Within r²SCAN, TiCr2In (space group P4/nmm) is found to have a theoretical density of 6.67 g/cm^3, an energy relative to competing phases of 135 meV/atom, an E_coh of 3.51 eV per atom and a N(E_F) of 0.38 per eV per atom.